* tetragonal AlIrPtTi (I-4m2, No. 119): r²SCAN electric field gradient (EFG) Vzz at iridium nuclei -7.67 ×10²¹ V/m², η of the EFG at Ir 0.00
* monoclinic AuBaTe3V (P21/m, No. 11): r2SCAN+rVV10 electric field gradient (EFG) Vzz at gold nuclei -15.8 ×10²¹ V/m², η of the EFG at Au 0.31
* trigonal Ag2Au2BaCa (P-3m1, No. 164): r²SCAN electric field gradient (EFG) Vzz at gold nuclei 18.0 ×10²¹ V/m², η of the EFG at Au 0.00
* orthorhombic HfPd2Pt5 (Fmmm, No. 69): r²SCAN electric field gradient (EFG) Vzz at hafnium nuclei -5.77 ×10²¹ V/m², η of the EFG at Hf 0.47, abs(CQ) for Hf 470 MHz, Hf NQR frequency ν_NQR (highest line) 98.4 MHz, electric field gradient (EFG) Vzz at palladium nuclei 0.60 ×10²¹ V/m²
* orthorhombic Pd4PtSn (Cmmm, No. 65): r²SCAN electric field gradient (EFG) Vzz at platinum nuclei -13.4 ×10²¹ V/m², η of the EFG at Pt 0.26
* orthorhombic IrMo3Nb4 (Pmmm, No. 47): r²SCAN electric field gradient (EFG) Vzz at iridium nuclei 23.3 ×10²¹ V/m², η of the EFG at Ir 0.23, abs(CQ) for Ir 459 MHz, Ir NQR frequency ν_NQR (highest line) 232 MHz
* orthorhombic AuZn2 (Cmcm, No. 63): r²SCAN electric field gradient (EFG) Vzz at gold nuclei -11.2 ×10²¹ V/m², η of the EFG at Au 0.43, abs(CQ) for Au 149 MHz, Au NQR frequency ν_NQR (highest line) 76.6 MHz
* rhombohedral Ir3LaSi7 (R-3c, No. 167): r²SCAN electric field gradient (EFG) Vzz at iridium nuclei -13.9 ×10²¹ V/m², η of the EFG at Ir 0.71
* monoclinic AgAuCa2 (P21/m, No. 11): r²SCAN electric field gradient (EFG) Vzz at gold nuclei 13.4 ×10²¹ V/m², η of the EFG at Au 0.44, abs(CQ) for Au 177 MHz, Au NQR frequency ν_NQR (highest line) 91.2 MHz
* orthorhombic AuLa4Rh3 (Pmm2, No. 25): r²SCAN electric field gradient (EFG) Vzz at gold nuclei 21.8 ×10²¹ V/m², η of the EFG at Au 0.23, abs(CQ) for Au 289 MHz, Au NQR frequency ν_NQR (highest line) 146 MHz
* Hf2NiPtCu2Al2 (P-4m2): r²SCAN electric field gradient (EFG) Vzz at hafnium nuclei -4.79 ×10²¹ V/m², abs(CQ) for Hf 390 MHz, Hf NQR frequency ν_NQR (highest line) 76.2 MHz
* tetragonal AgAuY (I4mm, No. 107): r²SCAN electric field gradient (EFG) Vzz at gold nuclei -13.5 ×10²¹ V/m², η of the EFG at Au 0.00